DFT results

orthorhombic Pd₆Al₅ [Immm, #71], (001) surface, 6.4 Å thin film by HISS → calculated band-gap energy 0.00 eV
trigonal YAgSe₂ [P3m1, #156] by HSE06 → calculated band-gap energy 2.69 eV
tetragonal Ti₅In₄Al [P4/mmm, #123], (101) surface, 8.7 Å thin film by HSE12s → calculated band-gap energy 0.00 eV
orthorhombic Sc₆NiZn₅ [Cmmm, #65], (010) surface, 6.9 Å thin film by HSE06 → calculated band-gap energy 0.00 eV
tetragonal Nb₄GaSb₂ [I4/mcm, #140], (101) surface, 11.2 Å thin film by HISS → calculated band-gap energy 0.00 eV
SrPtAs, film with its surfaces parallel to the (11-20) planes, roughly 11 angstroms thick, using the ordered phase's crystallographic axes, outermost strontium atoms replaced by sodium by HISS+SOC → calculated band-gap energy 0.00 eV
trigonal Cs₂AgCoI₆ [P-3m1, #164] by M08-SO → calculated band-gap energy 3.99 eV
tetragonal V₄Cr₅ [I4/mmm, #139], (110) surface, 6.1 Å thin film by HISS → calculated band-gap energy 0.00 eV
MgCdHgS3 [Imm2], (010) surface, 6.2 Å film by HSE06 → calculated band-gap energy 2.49 eV
triclinic BaSiTe₃ [P-1, #2] by r2SCAN → calculated band-gap energy 1.38 eV
Rb2NaAs [P63/mmc] by WC (remark: doubtful: the gap is so narrow that the bands may be crossed or inverted) → calculated band-gap energy 0.07 eV
rhombohedral InGaNAs [R3m, #160], (11-20) surface, 9.3 Å thin film by HISS → calculated band-gap energy 0.63 eV